Calculated properties

At the r2SCAN level, Sb segregant at the Σ3 (111)[1-10] STGB in bcc Mo (one segregated atom for every 0.69 nm² of boundary) (remark: this method missed its lab check) shows a segregation energy from a substitutional site in bulk Mo (negative if bound) (most stable site) of -1.19 eV.

At the r2SCAN level, Ge at the Mo(110)/α-quartz SiO2(0001) coincidence interface with O-terminated SiO2 (one solute per 1.19 nm² of interface, lattice-matched at 17:6 surface cells with a 4.7° twist, mismatch strain of -0.9% and -4.3% taken up by SiO2) (remark: not checked against measurements; an idealized interface, with no sites tried inside the SiO2; the partner has distorted) shows a segregation energy from a substitutional site in bulk Mo (negative if bound) (most stable site) of -0.88 eV.

According to RPBE, Ni at the Mo(110)/Si-terminated 3C-SiC(111) coincidence interface (one solute per 0.84 nm² of interface, lattice-matched at 6:5 surface cells with a 19.5° twist, mismatch strain of 2.3% and 0.2% taken up by SiC) (remark: not checked against measurements; an idealized interface, with no sites tried inside the SiC) has a segregation energy from a substitutional site in bulk Mo (negative if bound) (most stable site) of -0.68 eV.

At the r2SCAN level, P at the Mo/TaN coincidence phase boundary, (110) plane of Mo against the N-terminated (0001) plane of WC-type TaN (substituting on the most open Mo site, one solute atom per 1.05 nm², matched at 15:14 surface cells, rotated by 0.4°, TaN strained by 1.4% and -0.7%) (remark: not checked against measurements; an idealized interface, with no sites tried inside the TaN) shows a segregation energy from a substitutional site in bulk Mo (negative if bound) of -0.41 eV.

According to RPBE, Mn solute atom at a CSL interface of Mo(110) and Ti(0001) (area per solute 1.05 nm², surface cell ratio 15:14, relative rotation 0.4°, residual Ti strain 1.4% / -0.6%) (remark: not checked against measurements; an idealized interface, with no sites tried inside the Ti; the partner has distorted) has a segregation energy from a substitutional site in bulk Mo (negative if bound) (most stable site) of -1.26 eV.

At the RPBE+D4 level, Nb impurity at the coincidence-matched Mo(110)/bilayer-graphene heterointerface (1 solute atom/1.12 nm², supercell matching 16:22 surface cells, rotation θ = 6.2°, ε(graphene) = -0.1%, -2.6%) (remark: not checked against measurements; an idealized interface, with no sites tried inside the graphene; its dispersion energy is unsure; its electronic state is unsure) shows a segregation energy from a substitutional site in bulk Mo (negative if bound) (most stable site) of -0.07 eV.

At the r2SCAN level, Bi at the coincidence interface of Mo(110) with Al-terminated α-Al2O3(0001) (one solute atom per 0.77 nm², matched at 11:4 surface cells, rotated by 7.1°, Al2O3 strained by 2.4% and -3.9%) (remark: not checked against measurements; an idealized interface, with no sites tried inside the Al2O3; the cell's two interfaces act on each other across the thin layer) shows a segregation energy from a substitutional site in bulk Mo (negative if bound) (most stable site) of -2.10 eV.

At the r2SCAN level, Zn at the coincidence interface of Mo(110) with TiN(001) (substituting for Mo 1.0 Å from the interface plane, one solute atom per 0.84 nm², matched at 12:10 surface cells, rotated by 26.2°, TiN strained by -1.9% and -4.1%) (remark: not checked against measurements; an idealized interface, with no sites tried inside the TiN) shows a segregation energy from a substitutional site in bulk Mo (negative if bound) of -0.24 eV.

At the r2SCAN level, Ni at the coincidence interface of Mo(110) with Ru(0001) (substituting for Mo 1.2 Å from the interface plane, one solute atom per 1.05 nm², matched at 15:16 surface cells, rotated by 24.7°, Ru strained by 3% and 0.9%) (remark: not checked against measurements; an idealized interface, with no sites tried inside the Ru) shows a segregation energy from a substitutional site in bulk Mo (negative if bound) of -0.38 eV.